Computed values

YCl, sheet, two layers, parallel, Cl over Cl; vdW-DF2; interlayer binding energy of the bilayer 0.189 J/m²
WSTe, 2D sheet, 180°-twisted bilayer, S-on-Te stacking; PET-OMat-S+D3(BJ) (machine-learned potential); interlayer binding energy of the bilayer 0.410 J/m²
InTe, sheet, two layers, turned 180°, Te over Te; PBE+D3(BJ); interlayer binding energy of the bilayer 0.176 J/m²
InS, 2D sheet, bilayer, 0° twist, S atop S; optB88-vdW; interlayer binding energy of the bilayer 0.211 J/m²